First-principles data

[r2SCAN+SOC] Ta9V3Nb2 (space group P1) (remark: doubtful: it includes the strain energy of another functional's geometry): mixing energy relative to Ta₆Nb and V₆Nb in the R3̄ structure = 25.97 meV per atom
[r2SCAN+rVV10] Ti₃Ru₈Al₅ (space group I4mm, #107), neutral ruthenium vacancy (V_Ru) (site 1 of 4), calculated in a cell of 32 atoms: DOS near EF (about ±0.4 eV) = 0.595 states/eV per atom